Calculated properties

r2SCAN with semicore states predicts that an O atom (bonded to 2 In and 1 Ga at 1.83 to 2.15 Å) in amorphous 1:1:4 indium-gallium-zinc oxide (defect-free, quenched sample 2) (remark: such values missed their lab check; a learned potential made the glass) has a ¹⁷O quadrupolar coupling constant C_Q of 4.18 MHz.
HSE06 on r2SCAN geometries predicts that an O atom (bonded to 3 In and 1 Ga; 2.68 Å from the defect) at interstitial H (charge -1; as H on metal; nearest metals Ga at 1.6 Å, Ga at 2.3 Å, In at 2.5 Å, Ga at 3.0 Å and Ga at 3.2 Å) in amorphous InGaZnO4 quenched at 270 K/ps (remark: such values missed their lab check; a learned potential made the glass; usually not the lowest form at this charge) has a ¹⁷O quadrupolar coupling constant C_Q of -3.11 MHz.
r2SCAN meta-GGA predicts that an O atom (bonded to 2 In and 2 Zn at 1.94 to 2.28 Å) in amorphous 4:2:3 indium-gallium-zinc oxide (defect-free, quenched sample 1) (remark: such values missed their lab check; a learned potential made the glass) has a ¹⁷O quadrupolar coupling constant C_Q of 1.75 MHz and a quadrupolar asymmetry parameter ηQ of 0.27.
LAK on r2SCAN geometries gives an O atom (bonded to 4 In; 3.38 Å from the defect) at interstitial H (charge -1; as H on metal; nearest metals In at 1.8 Å, In at 1.9 Å, Zn at 3.1 Å, In at 3.3 Å and Ga at 3.3 Å) in amorphous In-Ga-Zn oxide (In:Ga:Zn = 4:1:1) (remark: such values missed their lab check; a learned potential made the glass; usually not the lowest form at this charge; the sign means little, as η is near 1) a ¹⁷O quadrupolar coupling constant C_Q of 2.17 MHz.
r2SCAN meta-GGA gives an O atom (bonded to 2 Ga; to 3 Ga without the defect; 3.30 Å from the defect) at interstitial H (charge -1; as a hydroxyl; nearest metals Ga at 2.2 Å, Ga at 2.7 Å, Ga at 3.0 Å, Ga at 3.2 Å and Ga at 3.3 Å) in amorphous Ga2O3 (remark: such values missed their lab check; a learned potential made the glass; metals trap two of the electrons, and in HSE06 such forms are almost never as stable as charge +1; includes a lasting rearrangement of the glass) a ¹⁷O quadrupolar coupling constant C_Q of 6.43 MHz and a quadrupolar asymmetry parameter ηQ of 0.60.
HSE06 on r2SCAN geometries gives an O atom (bonded to 1 In, 1 Ga and 2 Zn; 3.65 Å from the defect) at an O vacancy (charge +2; the missing O was bonded to 1 In, 2 Ga and 1 Zn; nearest metals Zn at 2.0 Å, In at 2.1 Å, Ga at 2.2 Å, Ga at 2.3 Å and In at 3.7 Å) in amorphous 3:1:2 indium-gallium-zinc oxide (remark: such values missed their lab check; a learned potential made the glass; includes a lasting rearrangement of the glass) a ¹⁷O quadrupolar coupling constant C_Q of -3.50 MHz.
LAK on r2SCAN geometries predicts that an O atom (bonded to 4 In at 2.11 to 2.28 Å) in amorphous In2O3 (defect-free, quenched sample 2) (remark: such values missed their lab check; a learned potential made the glass) has a ¹⁷O quadrupolar coupling constant C_Q of 1.82 MHz.
LAK on r2SCAN geometries predicts that an O atom (bonded to 1 Ga and 2 Zn; 3.35 Å from the defect) at interstitial H (charge +1; as a hydroxyl; nearest metals Ga at 2.5 Å, Zn at 2.6 Å, In at 2.8 Å, In at 2.8 Å and In at 3.0 Å) in amorphous 2:2:1 indium-gallium-zinc oxide (remark: such values missed their lab check; a learned potential made the glass) has a ¹⁷O quadrupolar coupling constant C_Q of 3.16 MHz.
LAK on r2SCAN geometries predicts that an O atom (bonded to 1 In and 3 Zn; 3.47 Å from the defect) at interstitial H (charge -1; as a hydroxyl; nearest metals Ga at 2.4 Å, Zn at 2.5 Å, In at 3.1 Å, Ga at 3.4 Å and Zn at 3.7 Å) in amorphous 1:3:2 indium-gallium-zinc oxide (remark: such values missed their lab check; a learned potential made the glass; it may ionize in a larger cell; metals trap two of the electrons, and in HSE06 such forms are almost never as stable as charge +1) has a ¹⁷O quadrupolar coupling constant C_Q of -2.55 MHz.
LAK on r2SCAN geometries predicts that an O atom (bonded to 2 In and 2 Zn; 2.81 Å from the defect) at interstitial H (charge -1; as a hydroxyl; nearest metals Zn at 2.3 Å, Zn at 2.4 Å, In at 2.7 Å, Zn at 2.7 Å and Zn at 2.8 Å) in amorphous In-Zn oxide (In:Zn = 1:3) (remark: such values missed their lab check; a learned potential made the glass; it may ionize in a larger cell; metals trap two of the electrons, and in HSE06 such forms are almost never as stable as charge +1) has a ¹⁷O quadrupolar coupling constant C_Q of 1.75 MHz.
HSE06 on r2SCAN geometries gives an O atom (bonded to 2 Ga and 2 Zn; 3.23 Å from the defect) at interstitial H (charge +1; as a hydroxyl; nearest metals Ga at 2.4 Å, Zn at 2.5 Å, Zn at 2.6 Å, Zn at 3.1 Å and Ga at 3.2 Å) in amorphous 5:1:3 indium-gallium-zinc oxide (remark: such values missed their lab check; a learned potential made the glass; includes a lasting rearrangement of the glass) a ¹⁷O quadrupolar coupling constant C_Q of 3.47 MHz.
r2SCAN with semicore states gives an O atom (bonded to 4 In at 2.15 to 2.48 Å) in amorphous oxide of In and Ga in the atomic ratio 1:1 (defect-free, quenched sample 3) (remark: such values missed their lab check; a learned potential made the glass) a ¹⁷O quadrupolar coupling constant C_Q of 2.91 MHz.
r2SCAN with semicore states gives an O atom (bonded to 4 In at 2.13 to 2.19 Å) in amorphous 3:1:1 indium-gallium-zinc oxide (defect-free, quenched sample 1) (remark: such values missed their lab check; a learned potential made the glass) a ¹⁷O quadrupolar coupling constant C_Q of 2.35 MHz.
HSE06 on r2SCAN geometries gives an O atom (bonded to 1 In, 2 Ga and 1 Zn; 2.83 Å from the defect) at an O vacancy holding two H (charge +2; as one H on metal and a hydroxyl; the missing O was bonded to 1 In, 2 Ga and 1 Zn; nearest metals Ga at 1.7 Å, Ga at 2.2 Å, In at 2.4 Å, Zn at 2.5 Å and Zn at 3.6 Å) in amorphous 1:2:1 indium-gallium-zinc oxide (remark: such values missed their lab check; a learned potential made the glass) a ¹⁷O quadrupolar coupling constant C_Q of 1.97 MHz.
LAK on r2SCAN geometries predicts that an O atom (bonded to 2 In, 1 Ga and 1 Zn; 3.04 Å from the defect) at an O vacancy (charge 0; the missing O was bonded to 3 In and 1 Ga; nearest metals Ga at 1.6 Å, In at 1.9 Å, In at 2.4 Å, In at 2.4 Å and Ga at 3.5 Å) in amorphous In-Ga-Zn oxide (In:Ga:Zn = 2:1:2) (remark: such values missed their lab check; a learned potential made the glass) has a ¹⁷O quadrupolar coupling constant C_Q of 2.81 MHz.
HSE06 on r2SCAN geometries predicts that an O atom (bonded to 3 Ga; 3.27 Å from the defect) at interstitial H (charge +1; as a hydroxyl; nearest metals Ga at 2.4 Å, Ga at 2.6 Å, In at 2.7 Å, Ga at 2.9 Å and Ga at 3.6 Å) in amorphous oxide of In and Ga in the atomic ratio 1:5 (remark: such values missed their lab check; a learned potential made the glass) has a ¹⁷O quadrupolar coupling constant C_Q of 4.85 MHz.
LAK on r2SCAN geometries gives an O atom (bonded to 3 Ga; 2.87 Å from the defect) at interstitial H (charge -1; as a hydroxyl; nearest metals Ga at 2.4 Å, Zn at 2.6 Å, Ga at 2.6 Å, Ga at 2.6 Å and In at 2.9 Å) in amorphous 2:1:1 indium-gallium-zinc oxide (remark: such values missed their lab check; a learned potential made the glass; the structure isn't a minimum in HSE06; metals trap two of the electrons, and in HSE06 such forms are almost never as stable as charge +1; includes a lasting rearrangement of the glass) a ¹⁷O quadrupolar coupling constant C_Q of 4.48 MHz.
LAK on r2SCAN geometries gives an O atom (bonded to 1 In, 1 Ga and 1 Zn; 2.65 Å from the defect) at an O vacancy holding two H (charge +2; as one H on metal and a hydroxyl; the missing O was bonded to 2 In and 1 Zn; nearest metals In at 1.9 Å, Zn at 2.3 Å, In at 2.6 Å, Ga at 2.9 Å and Ga at 3.3 Å) in amorphous 3:2:1 indium-gallium-zinc oxide (remark: such values missed their lab check; a learned potential made the glass) a ¹⁷O quadrupolar coupling constant C_Q of 3.51 MHz.
HSE06 on r2SCAN geometries gives an O atom (bonded to 1 In and 2 Zn at 1.93 to 2.09 Å) in amorphous 5:1:6 indium-gallium-zinc oxide (defect-free, quenched sample 3) (remark: such values missed their lab check; a learned potential made the glass) a ¹⁷O quadrupolar coupling constant C_Q of -5.37 MHz.